First-principles data

| formula | system | functional | remark | result |
|---|---|---|---|---|
| reaction Ni(CH2CHCH2)Cp(g) + 1.089 AlH(CH3)2(g) → NiAl(s) + 0.08929 AlCp(g) + 1.946 CpH(g) + 11/4 H2(g) | - | ωB97M(2) with measured sublimation enthalpies and rev-vdW-DF2's formation energy of the solid | the same calculation in ωB97M-V missed its lab check | ΔH(298 K) of reaction 0.54 eV |
| Σ93 (825)[11-2] symmetric tilt grain boundary in fcc Rh | - | LAK + Landauer transport | the same calculation in r2SCAN missed its lab check | RA product 0.394 fΩ m²; mean electron reflection probability 48.1 %; Landauer conductance per unit area 1.219 ×10¹⁵ S/m² |
| tetragonal (P42/nmc) HfO2 with N on 9.38% of the anion sites and compensating vacancies on 4.69% of the O sites | stress-free, Hf32O55N6 cell | r2SCAN | not checked against measurements; the tetragonal cell has distorted in this method | shortest cell edge in the pseudocubic setting 5.073 Å; median of the three pseudocubic lattice parameters 5.076 Å; longest pseudocubic lattice constant 5.142 Å |
| the gas-phase reaction SiF3(OtBu) → SiF2(OtBu) + F | - | a collision-limit estimate on PBE0-D3(BJ) | not checked against measurements | log₁₀ of the upper-bound high-pressure-limit rate coefficient in s⁻¹ at 200 °C -54.7; log₁₀ of the upper-bound high-pressure-limit rate coefficient in s⁻¹ at 300 °C -42.1; log₁₀ of the upper-bound high-pressure-limit rate coefficient in s⁻¹ at 400 °C -33.2 |
| an extra Cd atom in organosilicate glass (SiCOH) with CH2 as a quarter of its bridges | charge 0, mean over cells' lowest sites | r²SCAN+rVV10 on r²SCAN geometries | not checked against measurements; the glass is a bond-switching model | solution energy relative to bulk Cd 0.94 eV; solution energy relative to a free Cd atom -0.39 eV |
| initially bare wurtzite ZnO(10-10) with 3.0 O/nm² each replaced by 2 Br | reaction O(surface) + Br2(g) → 2 Br(surface) + 1/2 O2(g), 1.34 nm² surface cell | rev-vdW-DF2//r²SCAN+rVV10 | not checked against measurements; a rebuilt layer, which a real surface needn't reach | mean differential reaction energy over the range from zero to this coverage -0.97 eV |
| CHC(C)C(CH3)CO* → CCC(CH3)CO* + CH* on Ru(10-15) | - | optB88-vdW//rev-vdW-DF2 | the same calculation in rev-vdW-DF2 missed its lab check | reaction barrier measured from the adsorbed reactant 1.39 eV |
| reaction cyclo[C(CF3)CHC(CF3)OSiHO]* → SiHOC(CF3)(CHC(CF3)(O))* on Cu(111) | - | rev-vdW-DF2 | - | O–Si distance in the transition state, breaking bond 2.71 Å; imaginary frequency of the transition state (magnitude, rigid slab) 70 cm⁻¹; Bader charge on the adsorbate in the transition state (net) -0.64 e; ZPVE correction to the forward barrier height -0.06 eV |
| perovskite-structured BaZrO3 | (001) film at +2% biaxial strain, space group Fmmm | LDA | not checked against measurements; its symmetry isn't settled | total-energy difference (strained minus stress-free cell) 58.4 meV per formula unit; average in-plane stress (tensile positive) 6.6 GPa |
| OH-terminated m-HfO2(-111) (terminal OH: 2.3 nm⁻², bridging OH: 2.3 nm⁻²) | Hf atom (in C12H14Hf; bonded to 10 C, and to 2 O of the surface) of the adsorbed product of the step O-H* + O-Hf(MeCp)2(OMe)* → (O)2Hf(MeCp)2* + MeOH (earlier: Hf(MeCp)2Me(OMe) binds at O-H and loses Me as CH4), θ = 0.76 nm⁻² | r²SCAN+rVV10 | the product may have lower forms | shortest Hf–C bond length 2.53 Å; longest Hf–C bond length 2.63 Å; minimum Hf–O bond distance to the substrate 1.93 Å; length of the longest bond from hafnium to surface oxygen 2.03 Å; height along the surface normal, measured from the adsorbate-free slab's topmost heavy atom 1.1 Å |
| gaseous FeOBr2 | name: dibromooxoiron | CCSD(T)//ωB97X-D3(BJ) | not checked against measurements | ionization energy without geometry relaxation 10.34 eV; AIE (cation rearranges) 9.69 eV; AEA 4.17 eV; vertical detachment energy of the anion 4.64 eV |
| t-ZrO2 (space group P42/nmc) co-doped with 12.5% Al and 6.25% Si on cation sites plus 3.12% compensating V_O per O site | unstressed, disorder represented by a single Zr26Al4Si2O62 quasirandom cell | HSE06 | not checked against measurements | calculated VBM–CBM gap (counting any defect levels) 5.48 eV |
| nitrogen incorporated in place of oxygen in the amorphous InGaZnO4 network | oxygen position formerly bound to gallium at 1.88 and 1.96 Å, zinc at 2.08 Å and indium at 2.28 Å, Fermi level at the bottom of the conduction band, relative to half a molecule each of N2 and O2 | r2SCAN | a learned potential made the glass; not checked against measurements, and a related check on crystals missed; a single hole may be bound too weakly; one site in one model | formation energy in charge state 0 4.72 eV |
| AlH2(N,N'-dimethylacetamidinate) adsorbed on Ni(111) | Me-amd: N,N'-dimethylacetamidinate | optB88-vdW//rev-vdW-DF2 | the same calculation in rev-vdW-DF2 missed its lab check; some starts fell apart, so it may be short-lived | adsorption energy E_ads (negative = bound) -2.10 eV; formation energy referenced to solid Al and gas-phase CH4, NH3 and H2 1.73 eV |
| wurtzite AlN(0001) capacitor with short-circuited Mo(110) electrodes | 10 cation planes thick, bcc Mo strained to fit the film, abrupt single-domain model, planes counted from the interface that the polarization points away from | r²SCAN+rVV10 | not checked against measurements | mean cation Bader charge q_Bader in cation plane 7 2.40 e; mean cation Bader charge q_Bader in cation plane 8 2.40 e; mean cation Bader charge q_Bader in cation plane 9 2.39 e; mean cation Bader charge q_Bader in cation plane 10 2.16 e |
| amorphous form of Ga2O3 | O atom (bonded to 3 Ga; 3.08 Å from the defect) (the 3rd highest in coupling of 3 such) at an O vacancy (charge 0; the missing O was bonded to 3 Ga; nearest metals Ga at 1.3 Å, Ga at 1.8 Å, Ga at 1.9 Å, Ga at 3.2 Å and Ga at 3.4 Å) | LAK on r²SCAN geometries | such values missed their lab check; a learned potential made the glass; includes a lasting rearrangement of the glass | electric quadrupole coupling constant C_Q of the O-17 nucleus 4.82 MHz |